Computed values

crystal & symmetry & method & ΔE$_f$ [eV per atom] & measured \\
\hline
OsThBr & P4/nmm, No. 129 & r2SCAN+rVV10 & -0.77 & - \\
PdCo$_2$FeN & P4/mmm, No. 123 & DFT (r2SCAN) & -0.10 & - \\
IrHf & F$\bar{4}$3m, No. 216 & DFT (PBE) & 0.23 & IrHf (phase not stated): formation enthalpy -196.1 kJ/mol (crystal structure not reported) \\
GdCs$_5$Te$_4$ & Pmmn, No. 59 & DFT (PBE) & -1.15 & - \\